Relaxed structures from a DFT study of O3 adsorbed on GaN(10-10), with one OH on each top Ga and one H on each top N

They can include metastable forms and reference structures, such as a clean host or a free molecule. Learned potentials proposed many of the starting structures, and made any amorphous part.

A slab (Ga48H24N48O15), relaxed in r2SCAN+rVV10 with the first 66 atoms held:
135
Lattice="10.8451 0 0 -4.9375 9.0948 0 0 0 31" pbc="T T F"
H 3.904 1.335 5
H 6.695 2.85 5.001
H -1.358 4.366 5.001
H 1.434 5.881 5.001
H 4.227 7.397 5
H -3.826 8.913 5
O 1.875 0.175 5.474
O 4.667 1.692 5.474
O 7.458 3.207 5.474
O -0.595 4.723 5.474
O 2.197 6.238 5.474
O 4.99 7.754 5.474
H 8.355 1.286 6.27
H 0.302 2.801 6.27
H 3.094 4.317 6.27
H 5.886 5.833 6.27
H -2.167 7.349 6.27
H 0.626 8.865 6.27
Ga 1.416 0.73 7.147
Ga 4.208 2.245 7.147
Ga 7 3.761 7.147
Ga -1.053 5.277 7.147
Ga 1.739 6.793 7.147
Ga 4.531 8.308 7.147
N 8.535 0.926 7.213
N 0.482 2.442 7.213
N 3.275 3.957 7.213
N 6.067 5.473 7.213
N -1.986 6.989 7.213
N 0.806 8.505 7.213
Ga 6.812 0.773 8.089
N 3.098 0.956 8.089
Ga -1.241 2.288 8.089
N 5.89 2.471 8.09
Ga 1.551 3.804 8.089
N -2.163 3.987 8.09
Ga 4.343 5.32 8.089
N 0.629 5.503 8.089
Ga -3.71 6.836 8.089
N 3.421 7.019 8.089
Ga -0.918 8.352 8.089
N -4.632 8.535 8.089
Ga 0.002 0.001 9.917
N 7.124 0.199 9.915
Ga 2.794 1.516 9.917
N -0.929 1.715 9.915
Ga 5.586 3.032 9.918
N 1.863 3.231 9.915
Ga -2.467 4.548 9.918
N 4.656 4.747 9.915
Ga 0.325 6.064 9.917
N -3.397 6.262 9.915
Ga 3.117 7.58 9.917
N -0.605 7.778 9.915
Ga 5.424 0.001 10.837
N 1.702 0.199 10.839
Ga 8.216 1.518 10.838
N 4.494 1.715 10.839
Ga 0.163 3.033 10.837
N 7.285 3.231 10.84
Ga 2.955 4.549 10.837
N -0.767 4.746 10.839
Ga 5.747 6.064 10.838
N 2.025 6.262 10.839
Ga -2.306 7.58 10.837
N 4.817 7.778 10.839
Ga 1.396 0.758 12.671
N 8.522 0.957 12.669
Ga 4.19 2.276 12.67
N 0.466 2.471 12.667
Ga 6.982 3.792 12.672
N 3.26 3.988 12.665
Ga -1.073 5.307 12.671
N 6.055 5.506 12.671
Ga 1.72 6.823 12.669
N -2.005 7.018 12.671
Ga 4.514 8.338 12.672
N 0.793 8.536 12.666
Ga 6.822 0.759 13.587
N 3.098 0.957 13.59
Ga -1.233 2.276 13.591
N 5.891 2.471 13.591
Ga 1.559 3.791 13.583
N -2.164 3.99 13.597
Ga 4.351 5.307 13.584
N 0.629 5.503 13.589
Ga -3.702 6.821 13.601
N 3.421 7.02 13.59
Ga -0.909 8.34 13.582
N -4.631 8.534 13.597
Ga -0.005 0.014 15.423
N 7.13 0.198 15.416
Ga 2.787 1.534 15.414
N -0.925 1.713 15.418
Ga 5.579 3.05 15.415
N 1.864 3.229 15.408
Ga -2.475 4.563 15.425
N 4.656 4.744 15.405
Ga 0.318 6.08 15.412
N -3.397 6.263 15.443
Ga 3.11 7.593 15.416
N -0.599 7.78 15.404
N 1.722 0.172 16.293
N 4.512 1.686 16.288
N 7.304 3.197 16.294
N -0.748 4.72 16.29
N 2.043 6.23 16.288
N 4.832 7.745 16.294
Ga 0.503 9.069 16.346
Ga 8.235 1.486 16.36
Ga 0.181 3.007 16.354
Ga 2.971 4.514 16.351
Ga 5.749 6.029 16.371
Ga -2.281 7.56 16.361
H 1.519 0.52 17.237
H 4.306 2.034 17.231
H 7.091 3.545 17.236
H -0.938 5.068 17.235
H 1.843 6.571 17.233
H 4.628 8.097 17.235
O 8.465 0.795 18.031
O 0.404 2.345 18.032
O 3.188 3.83 18.023
O 5.872 5.232 18.006
O -1.899 6.937 18.033
O 0.707 8.382 18.025
H 3.951 4.251 18.446
H -1.112 7.385 18.385
H 9.201 1.224 18.488
H 1.134 2.786 18.488
H 1.418 8.823 18.509
H 6.417 5.72 18.638
O -4.36 8.248 18.914
O -3.85 7.941 20.031
O -3.587 6.727 20.226

A slab (Ga48H24N48O15), relaxed in r2SCAN+rVV10 with the first 66 atoms held:
135
Lattice="10.8451 0 0 -4.9375 9.0948 0 0 0 31" pbc="T T F"
H 3.904 1.335 5
H 6.695 2.85 5.001
H -1.358 4.366 5.001
H 1.434 5.881 5.001
H 4.227 7.397 5
H -3.826 8.913 5
O 1.875 0.175 5.474
O 4.667 1.692 5.474
O 7.458 3.207 5.474
O -0.595 4.723 5.474
O 2.197 6.238 5.474
O 4.99 7.754 5.474
H 8.355 1.286 6.27
H 0.302 2.801 6.27
H 3.094 4.317 6.27
H 5.886 5.833 6.27
H -2.167 7.349 6.27
H 0.626 8.865 6.27
Ga 1.416 0.73 7.147
Ga 4.208 2.245 7.147
Ga 7 3.761 7.147
Ga -1.053 5.277 7.147
Ga 1.739 6.793 7.147
Ga 4.531 8.308 7.147
N 8.535 0.926 7.213
N 0.482 2.442 7.213
N 3.275 3.957 7.213
N 6.067 5.473 7.213
N -1.986 6.989 7.213
N 0.806 8.505 7.213
Ga 6.812 0.773 8.089
N 3.098 0.956 8.089
Ga -1.241 2.288 8.089
N 5.89 2.471 8.09
Ga 1.551 3.804 8.089
N -2.163 3.987 8.09
Ga 4.343 5.32 8.089
N 0.629 5.503 8.089
Ga -3.71 6.836 8.089
N 3.421 7.019 8.089
Ga -0.918 8.352 8.089
N -4.632 8.535 8.089
Ga 0.002 0.001 9.917
N 7.124 0.199 9.915
Ga 2.794 1.516 9.917
N -0.929 1.715 9.915
Ga 5.586 3.032 9.918
N 1.863 3.231 9.915
Ga -2.467 4.548 9.918
N 4.656 4.747 9.915
Ga 0.325 6.064 9.917
N -3.397 6.262 9.915
Ga 3.117 7.58 9.917
N -0.605 7.778 9.915
Ga 5.424 0.001 10.837
N 1.702 0.199 10.839
Ga 8.216 1.518 10.838
N 4.494 1.715 10.839
Ga 0.163 3.033 10.837
N 7.285 3.231 10.84
Ga 2.955 4.549 10.837
N -0.767 4.746 10.839
Ga 5.747 6.064 10.838
N 2.025 6.262 10.839
Ga -2.306 7.58 10.837
N 4.817 7.778 10.839
Ga 1.396 0.759 12.671
N 8.524 0.958 12.671
Ga 4.189 2.276 12.669
N 0.464 2.471 12.671
Ga 6.983 3.791 12.673
N 3.262 3.989 12.666
Ga -1.073 5.306 12.671
N 6.054 5.504 12.669
Ga 1.721 6.823 12.67
N -2.003 7.018 12.667
Ga 4.513 8.339 12.671
N 0.791 8.535 12.665
Ga 6.82 0.759 13.584
N 3.098 0.956 13.589
Ga -1.233 2.273 13.602
N 5.889 2.472 13.591
Ga 1.56 3.792 13.581
N -2.162 3.986 13.598
Ga 4.353 5.307 13.587
N 0.629 5.504 13.589
Ga -3.701 6.823 13.591
N 3.422 7.018 13.591
Ga -0.91 8.338 13.583
N -4.633 8.537 13.597
Ga -0.006 0.015 15.425
N 7.125 0.197 15.404
Ga 2.787 1.533 15.413
N -0.928 1.715 15.444
Ga 5.579 3.045 15.416
N 1.87 3.233 15.404
Ga -2.474 4.561 15.424
N 4.661 4.745 15.416
Ga 0.318 6.081 15.413
N -3.393 6.26 15.418
Ga 3.111 7.597 15.415
N -0.604 7.776 15.408
N 1.721 0.172 16.289
N 4.512 1.682 16.288
N 7.301 3.197 16.294
Ga 2.972 4.522 16.345
N -0.746 4.72 16.293
N 2.044 6.233 16.288
N 4.835 7.744 16.294
Ga 8.218 1.481 16.371
Ga 0.188 3.013 16.361
Ga 5.766 6.033 16.36
Ga -2.288 7.554 16.354
Ga 0.503 9.061 16.35
H 1.53 0.52 17.235
H 4.312 2.023 17.234
H 7.097 3.548 17.236
H -0.949 5.069 17.236
H 1.838 6.581 17.231
H 4.622 8.092 17.235
O 8.341 0.681 18.005
O 0.576 2.386 18.032
O 3.177 3.835 18.024
O 5.993 5.341 18.031
O -2.062 6.893 18.032
O 0.719 8.377 18.023
H 1.363 2.834 18.383
H 1.482 8.798 18.446
H 3.889 4.275 18.507
H 6.727 5.77 18.491
H -1.331 7.334 18.487
H 8.889 1.167 18.636
O -1.886 3.694 18.9
O -1.379 3.393 20.021
O -1.108 2.181 20.218

A slab (Ga48H24N48O15), relaxed in r2SCAN+rVV10 with the first 66 atoms held:
135
Lattice="10.8451 0 0 -4.9375 9.0948 0 0 0 31" pbc="T T F"
H 3.904 1.335 5
H 6.695 2.85 5.001
H -1.358 4.366 5.001
H 1.434 5.881 5.001
H 4.227 7.397 5
H -3.826 8.913 5
O 1.875 0.175 5.474
O 4.667 1.692 5.474
O 7.458 3.207 5.474
O -0.595 4.723 5.474
O 2.197 6.238 5.474
O 4.99 7.754 5.474
H 8.355 1.286 6.27
H 0.302 2.801 6.27
H 3.094 4.317 6.27
H 5.886 5.833 6.27
H -2.167 7.349 6.27
H 0.626 8.865 6.27
Ga 1.416 0.73 7.147
Ga 4.208 2.245 7.147
Ga 7 3.761 7.147
Ga -1.053 5.277 7.147
Ga 1.739 6.793 7.147
Ga 4.531 8.308 7.147
N 8.535 0.926 7.213
N 0.482 2.442 7.213
N 3.275 3.957 7.213
N 6.067 5.473 7.213
N -1.986 6.989 7.213
N 0.806 8.505 7.213
Ga 6.812 0.773 8.089
N 3.098 0.956 8.089
Ga -1.241 2.288 8.089
N 5.89 2.471 8.09
Ga 1.551 3.804 8.089
N -2.163 3.987 8.09
Ga 4.343 5.32 8.089
N 0.629 5.503 8.089
Ga -3.71 6.836 8.089
N 3.421 7.019 8.089
Ga -0.918 8.352 8.089
N -4.632 8.535 8.089
Ga 0.002 0.001 9.917
N 7.124 0.199 9.915
Ga 2.794 1.516 9.917
N -0.929 1.715 9.915
Ga 5.586 3.032 9.918
N 1.863 3.231 9.915
Ga -2.467 4.548 9.918
N 4.656 4.747 9.915
Ga 0.325 6.064 9.917
N -3.397 6.262 9.915
Ga 3.117 7.58 9.917
N -0.605 7.778 9.915
Ga 5.424 0.001 10.837
N 1.702 0.199 10.839
Ga 8.216 1.518 10.838
N 4.494 1.715 10.839
Ga 0.163 3.033 10.837
N 7.285 3.231 10.84
Ga 2.955 4.549 10.837
N -0.767 4.746 10.839
Ga 5.747 6.064 10.838
N 2.025 6.262 10.839
Ga -2.306 7.58 10.837
N 4.817 7.778 10.839
Ga 1.397 0.76 12.67
N 8.522 0.958 12.67
Ga 4.191 2.277 12.669
N 0.467 2.472 12.668
Ga 6.983 3.792 12.673
N 3.261 3.989 12.667
Ga -1.072 5.307 12.671
N 6.054 5.505 12.671
Ga 1.721 6.823 12.67
N -2.002 7.019 12.668
Ga 4.513 8.339 12.671
N 0.793 8.536 12.667
Ga 6.821 0.76 13.588
N 3.1 0.957 13.587
Ga -1.232 2.276 13.592
N 5.891 2.473 13.593
Ga 1.559 3.792 13.585
N -2.162 3.989 13.598
Ga 4.351 5.308 13.588
N 0.629 5.504 13.593
Ga -3.7 6.823 13.593
N 3.42 7.02 13.592
Ga -0.909 8.338 13.585
N -4.631 8.536 13.591
Ga -0.006 0.015 15.416
N 7.126 0.2 15.416
Ga 2.79 1.535 15.408
N -0.926 1.715 15.423
Ga 5.58 3.049 15.418
N 1.867 3.232 15.41
Ga -2.472 4.565 15.424
N 4.659 4.746 15.415
Ga 0.318 6.08 15.417
N -3.392 6.264 15.427
Ga 3.109 7.596 15.417
N -0.601 7.778 15.41
N 1.722 0.175 16.278
N 4.512 1.686 16.291
N 7.304 3.203 16.296
N -0.746 4.716 16.299
N 2.044 6.233 16.292
N 4.832 7.748 16.284
Ga 8.23 1.488 16.359
Ga 0.185 3.002 16.36
Ga 2.972 4.519 16.353
Ga 5.76 6.039 16.358
Ga -2.285 7.558 16.36
Ga 0.501 9.067 16.353
H 1.524 0.534 17.217
H 4.305 2.032 17.233
H 7.098 3.548 17.239
H -0.943 5.063 17.244
H 1.841 6.578 17.235
H 4.653 8.091 17.232
O 8.421 0.799 18.034
O 0.449 2.332 18.037
O 3.17 3.823 18.025
O 5.952 5.32 18.023
O 0.699 8.367 18.024
O -2.018 6.936 18.052
H -1.232 7.35 18.439
H 9.12 1.238 18.535
H 1.18 2.795 18.47
H 3.88 4.266 18.508
H 1.405 8.809 18.515
H 6.599 5.795 18.556
O 5.994 8.263 19.177
O -3.781 8.887 19.442
O -3.501 9.086 20.645

A slab (Ga48H24N48O15), relaxed in r2SCAN+rVV10 with the first 66 atoms held:
135
Lattice="10.8451 0 0 -4.9375 9.0948 0 0 0 31" pbc="T T F"
H 3.904 1.335 5
H 6.695 2.85 5.001
H -1.358 4.366 5.001
H 1.434 5.881 5.001
H 4.227 7.397 5
H -3.826 8.913 5
O 1.875 0.175 5.474
O 4.667 1.692 5.474
O 7.458 3.207 5.474
O -0.595 4.723 5.474
O 2.197 6.238 5.474
O 4.99 7.754 5.474
H 8.355 1.286 6.27
H 0.302 2.801 6.27
H 3.094 4.317 6.27
H 5.886 5.833 6.27
H -2.167 7.349 6.27
H 0.626 8.865 6.27
Ga 1.416 0.73 7.147
Ga 4.208 2.245 7.147
Ga 7 3.761 7.147
Ga -1.053 5.277 7.147
Ga 1.739 6.793 7.147
Ga 4.531 8.308 7.147
N 8.535 0.926 7.213
N 0.482 2.442 7.213
N 3.275 3.957 7.213
N 6.067 5.473 7.213
N -1.986 6.989 7.213
N 0.806 8.505 7.213
Ga 6.812 0.773 8.089
N 3.098 0.956 8.089
Ga -1.241 2.288 8.089
N 5.89 2.471 8.09
Ga 1.551 3.804 8.089
N -2.163 3.987 8.09
Ga 4.343 5.32 8.089
N 0.629 5.503 8.089
Ga -3.71 6.836 8.089
N 3.421 7.019 8.089
Ga -0.918 8.352 8.089
N -4.632 8.535 8.089
Ga 0.002 0.001 9.917
N 7.124 0.199 9.915
Ga 2.794 1.516 9.917
N -0.929 1.715 9.915
Ga 5.586 3.032 9.918
N 1.863 3.231 9.915
Ga -2.467 4.548 9.918
N 4.656 4.747 9.915
Ga 0.325 6.064 9.917
N -3.397 6.262 9.915
Ga 3.117 7.58 9.917
N -0.605 7.778 9.915
Ga 5.424 0.001 10.837
N 1.702 0.199 10.839
Ga 8.216 1.518 10.838
N 4.494 1.715 10.839
Ga 0.163 3.033 10.837
N 7.285 3.231 10.84
Ga 2.955 4.549 10.837
N -0.767 4.746 10.839
Ga 5.747 6.064 10.838
N 2.025 6.262 10.839
Ga -2.306 7.58 10.837
N 4.817 7.778 10.839
Ga 1.401 0.759 12.672
N 8.523 0.957 12.662
Ga 4.188 2.273 12.671
N 0.471 2.473 12.665
Ga 6.983 3.791 12.671
N 3.255 3.984 12.664
Ga -1.07 5.308 12.675
N 6.051 5.501 12.66
Ga 1.719 6.822 12.673
N -1.996 7.024 12.678
Ga 4.513 8.34 12.667
N 0.785 8.532 12.676
Ga 6.823 0.761 13.578
N 3.102 0.951 13.598
Ga -1.23 2.277 13.58
N 5.891 2.471 13.586
Ga 1.556 3.795 13.589
N -2.162 3.988 13.594
Ga 4.348 5.305 13.576
N 0.626 5.513 13.607
Ga 7.137 6.819 13.578
N 3.423 7.02 13.584
Ga -0.905 8.334 13.616
N -4.631 8.535 13.588
Ga -0.007 0.017 15.411
N 7.136 0.201 15.396
Ga 2.788 1.54 15.419
N -0.921 1.715 15.401
Ga 5.579 3.05 15.41
N 1.861 3.229 15.41
Ga -2.474 4.561 15.423
N 4.654 4.739 15.389
Ga 0.324 6.07 15.449
N 7.434 6.249 15.4
Ga 3.118 7.597 15.408
N -0.6 7.777 15.489
N 1.717 0.181 16.286
Ga 8.241 1.493 16.334
N 4.511 1.692 16.289
N 7.302 3.197 16.288
Ga 2.981 4.504 16.348
N -0.754 4.71 16.297
N 2.065 6.227 16.283
Ga -2.332 7.555 16.335
N 4.841 7.747 16.285
Ga 5.466 0.005 16.372
Ga 0.179 3 16.355
Ga 5.747 6.021 16.352
H 1.51 0.52 17.232
H 4.31 2.048 17.231
H 7.093 3.534 17.233
H 1.916 6.525 17.248
H 4.641 8.092 17.23
H -0.886 5.039 17.259
O 8.481 0.804 18.007
O 0.358 2.279 18.015
O 3.209 3.811 18.008
O 5.855 5.269 18.004
O -2.551 6.789 18.013
O 1.013 8.67 18.082
H 1.855 9.09 18.34
H 9.192 1.255 18.483
H 3.938 4.256 18.463
H 6.538 5.716 18.524
H 1.004 2.757 18.551
H 0.572 7.287 18.639
O 0.172 6.361 18.734
O -1.774 7.529 19.014
O -0.94 6.639 19.628
